Calculated properties

Mn2LaB2 (space group I4/mmm, No. 139), double counting: fixed, kelvin: 600; PBEsol+DMFT at 600 K with a fixed double counting, paramagnetic; calculated paramagnetic-phase band gap from dynamical mean-field theory: 0.0 eV; mass renormalisation factor within DMFT: 2.4; Sommerfeld constant per formula unit calculated within DMFT: 36.9 mJ/(mol K²); largest PM-state long-lived site magnetic moment along one axis calculated with DMFT: 1.2 μ_B; maximum instantaneous local moment along a single axis (DMFT): 2.29 μ_B
Ni2CuO3 (space group P3_121, No. 152); r2SCAN meta-GGA; site magnetic moment (max.): 1.53 μ_B; magnetization: 0.00 T; energy gain of the FM state over the most stable alternative spin configuration: -47 meV per magnetic atom